{"compound": "TaNb2P3", "space_group": "P-6m2", "method": "PBEsol", "remark": "doubtful: it includes the strain energy of another functional's geometry", "formation energy [eV/atom]": -1.07}
{"compound": "GeSi2N4", "space_group": "Imma", "system": "+1.6% equibiaxial strain in (001)", "method": "r2SCAN", "lowest optical phonon at the zone centre (negative if imaginary) [cm⁻¹]": 179.4}
{"compound": "Ag5CuIn2", "space_group": "Pmm2", "method": "LDA", "density of states within about 0.2 eV of the Fermi level [states/eV per atom]": 0.330}
{"compound": "InSbSTe2", "space_group": "R3m", "method": "PET-MAD-S 1.6+D3(BJ) (machine-learned potential)", "lowest optical phonon at the zone centre (negative if imaginary) [cm⁻¹]": 29.81}
{"compound": "cubic CaTiO3", "space_group": "Pm-3m", "system": "pressurized to 3 GPa", "method": "GW (G₀W₀@PBE)", "theoretical band gap [eV]": 3.45, "experimental value": "CaTiO3 (perovskite, Pnma) at ambient pressure: band gap = 3.5 eV (approximate)"}
{"compound": "GeSb2SeTe3", "system": "two-dimensional (2D) nanosheet, isotropic in-plane strain of +1.5%", "method": "PBEsol", "energy relative to the unstrained cell [meV/atom]": 3.401, "mean in-plane stress, positive in tension [N/m]": 1.691}
{"compound": "Cd4Te3Se", "system": "sheet", "method": "PBE", "density of states within about 0.2 eV of the Fermi level [states/eV per atom]": 0.215}
{"compound": "Sn2SO", "system": "two-dimensional (2D) nanosheet", "method": "SCAN", "remark": "doubtful", "ionization potential [eV]": 5.30}
{"compound": "SnGe2SiO8", "space_group": "Cmmm", "method": "HSE06@PBE", "theoretical smallest direct gap [eV]": 3.663}
{"compound": "Ti2CrPt", "space_group": "Fm-3m", "method": "PBEsol", "remark": "doubtful", "density of states within about 0.2 eV of the Fermi level [states/eV per atom]": 0.314}
{"compound": "pyrite-type SnO2", "space_group": "Pa-3", "system": "-2% equibiaxial strain in (111)", "method": "PBE", "electron effective mass [m_e]": 0.13, "experimental value": "unstrained SnO2 (P42/mnm): electron mass = 0.3 m_e (density-of-states)"}
{"compound": "ZrTi3Si2Ge2", "space_group": "Pm", "method": "PBE", "density of states within about 0.2 eV of the Fermi level [states/eV per atom]": 0.370}